Task: estimate the r²SCAN result for the vacancy–Hf complex (V_N–Hf_Si) in β-Si3N4 (at the N site with 3 Si neighbors (average distance 1.74 Å), spin moment 0 μB in the -1 charge state and 1 μB in the -2 charge state, with the -1 charge state in a metastable structure) (remark: such energies were too low in their lab check).
Answer: vertical emission energy if radiative (electron capture at charge -1) 0.43 eV, vertical photoionization energy (electron release from charge -2) 1.74 eV, vertical emission energy if radiative (hole capture at charge -2) 3.25 eV and vertical photoionization energy (hole release from charge -1) 4.55 eV

Q: What does CCSD(T)//ωB97X-D3(BJ) give for gaseous AlF3(thf) (name: trifluoro(tetrahydrofuran)aluminium) (remark: not checked against measurements)?
A: The vertical ionization energy is 12.07 eV, the adiabatic ionization energy (the cation is in loosely held pieces) is 10.78 eV, the adiabatic electron affinity (the anion is rearranged) is 1.17 eV and the anion vertical detachment energy (the anion is rearranged) is 4.32 eV.

Q: What does TASK on r²SCAN geometries give for 4H-SiC (P63mc) doped with titanium to 3.0×10²¹ cm⁻³ (6.25% of the silicon sites) (periodically repeated neutral dopants, k site coordinated by 4 C, r2SCAN lattice constants of the pristine host, site symmetry 3m, no SOC) (remark: not checked against measurements; another form is close in energy, and other methods may prefer it)?
A: The number of free carriers per dopant in the host's bands is 0.00.

Q: What does harmonic transition-state theory on RPBE//rev-vdW-DF2 give for the reaction CH3NC* → CH2NC* + H* on Al/Ru-terminated RuAl(110)?
A: The log10 of the forward rate constant in s⁻¹ (200 °C) is 1.4, the log10 of the forward rate constant in s⁻¹ (300 °C) is 3.2, the log10 of the forward rate constant in s⁻¹ (400 °C) is 4.5 and the log10 of the backward rate constant in s⁻¹ (300 °C, per site at unit coverages) is 4.7.

Q: What does HSE06 on r²SCAN geometries give for an O atom (bonded to 3 In and 1 Ga; 2.55 Å from the defect) at interstitial H (charge -1; as H on metal; nearest metals In at 1.8 Å, In at 2.1 Å, In at 2.3 Å, In at 2.8 Å and In at 3.5 Å) in amorphous ternary oxide containing indium and gallium in a mole ratio of 3 to 1 (remark: such values missed their lab check; a learned potential made the glass; usually not the lowest form at this charge)?
A: The quadrupole coupling C_Q of ¹⁷O is 2.63 MHz.

Task: estimate the transition-state theory on r²SCAN on r²SCAN+rVV10 geometries result for one Xe atom in glassy GeSe2 (remark: not checked against measurements; a learned potential made the glass; uncertain by an order of magnitude or more; a real film may be far more permeable; in some cells what the saddle joins is unconfirmed, or counted from a lower form of the glass, or the top is approximate, as no saddle converged).
Answer: log10 of the permeability in mol/(m s Pa) (dilute gas, 25 °C, median over 5 cells) -41.6, log10 of the permeability in mol/(m s Pa) (dilute gas, 200 °C, median over 5 cells) -31.5 and log10 of the permeability in mol/(m s Pa) (dilute gas, 400 °C, median over 5 cells) -26.3

Q: What does HSE06 give for interstitial Ag in α-Al2O3 (R-3c) (net spin 1 μB at charge +2 and 0 μB at charge +1) (remark: the same atoms are lower as another defect; from an extrapolated curve; such barriers missed their lab check, and real ones can be far lower)?
A: The classical capture barrier from the configuration-coordinate curves (hole capture at charge +1) is 0.10 eV.

Q: What does r²SCAN-D4/SMD//B3LYP-D4 give for the breaking of the Si-O bond in a cluster model of SiO2, Si(OSiH3)F2-OSiH3, on reaction with F⁻ in the aqueous phase (with 3 extra explicit water molecules and 1 M etchant, via an associative route other than the lowest route identified) (remark: this method missed its lab check)?
A: The Gibbs energy barrier at 25 °C (largest rise from the reactants or any minimum reached first) is 41.4 kJ/mol.

Q: What does rev-vdW-DF2//r²SCAN+rVV10 give for the reaction In(en)* + 3 F* → In vacancy + InF3(en)(g) (en = ethylenediamine) at a top In atom (originally bonded to 3 O and 3 F) on bixbyite-structure In2O3(111) fluorinated to 3.4 F per nm² (periodic surface cell, 1.78 nm² in area) (remark: not checked against measurements)?
A: The desorption energy of the etch product is 4.86 eV.

Task: estimate the optB88-vdW on rev-vdW-DF2 geometries result for an ordered monolayer of the carboxylic acid C12H25NO2 (R-COOH → RCOO* + ½ H2, R = 11-aminoundecyl) on bare (100) surface of TiN (molecules packed at 3.2 per nm², 2 to a cell) (remark: this kind of calculation missed its lab check; such changes were mostly too negative; noisy by about 0.05 eV).
Answer: change in work function on coating 0.35 eV

Task: estimate the r²SCAN result for interstitial Ni in amorphous Y2O3 (net charge +1, mean of the cells) (remark: a learned potential made the glass).
Answer: Bader charge of Ni (at the start of migration) 0.56 e, net spin moment (at the start of migration) 1 μB, distance from Ni to its nearest atom (at the start of migration) 1.87 Å and strain energy of the glass (at the start of migration) -0.91 eV

Q: What does r²SCAN+rVV10 give for the etch step (*NH)SiF2(CH3) + H2O(g) → *NH2 + SiF2(CH3)(OH)(g) (H2O breaking the last Si-N back bond) on (101) surface of α-cristobalite SiO2 with a single-silanol density of 4.9 nm⁻² (simulation box with 1.63 nm² in-plane area)?
A: The highest occupied level of the slab (before the step, relative to vacuum) is -7.23 eV, the lowest unoccupied level of the slab (before the step, relative to vacuum) is -1.21 eV and the change in the cell's outward dipole (at the transition state, from the surface before the step) is -0.28 e Å.

Task: estimate the r²SCAN ΔSCF on r²SCAN+rVV10 geometries result for a C atom (bonded to N and 2 C, and to W of the surface; C-N 1.41 Å, C-C 1.42 to 1.45 Å, C-surface W 2.20 Å) of intact adsorbed benzotriazole on bare W(110) slab (areal coverage of 0.88 per square nanometer) (remark: its lab check passed, but had no case like this).
Answer: core-level C 1s binding energy (from the Fermi level, calibrated to one measured line) 285.43 eV

Q: What does ωB97M-V//ωB97X-D3(BJ) give for the gas-phase dissociation Pt(CO)2(NMe3) → Pt(CO)2 + NMe3 (remark: not checked against measurements)?
A: The bond dissociation energy at 0 K is 0.61 eV.

Task: estimate the binary-encounter-Bethe (BEB) theory on G0W0 levels//ωB97X-D3(BJ) result for gaseous GaH2Cl (name: chlorodihydridogallium) (remark: not checked against measurements).
Answer: electron-impact ionization rate coefficient (Maxwellian electrons, kT = 2 eV) 1.5e-16 m³/s, electron-impact ionization rate coefficient (Maxwellian electrons, kT = 3 eV) 1.4e-15 m³/s, electron-impact ionization rate coefficient (Maxwellian electrons, kT = 5 eV) 1e-14 m³/s and electron-impact ionization rate coefficient (Maxwellian electrons, kT = 10 eV) 5.3e-14 m³/s

Task: estimate the HSE06 result for Rh on the Y site in monoclinic YAl3N4 (Cm) (atomically ordered alloy).
Answer: distance from the Rh atom to its nearest neighbour, N (charge +2) 1.85 Å, displacement of the Rh atom from the lattice site (charge +2) 0.05 Å, distance from the Rh atom to its nearest neighbour, N (charge +1) 1.93 Å, displacement of the Rh atom from the lattice site (charge +1) 0.05 Å, distance from the Rh atom to its nearest neighbour, N (charge 0) 1.99 Å and displacement of the Rh atom from the lattice site (charge 0) 0.10 Å